C-on-S substitutional defect in unsupported monolayer 2H-MoS2 subjected to 2% equibiaxial compression by r2SCAN+rVV10 (remark: a lower bound, as the guest's own compounds aren't counted; not checked against measurements) → formation energy when neutral (Mo-rich, with C from graphite) 2.51 eV, formation energy when neutral (S-rich, with C from graphite) 3.88 eV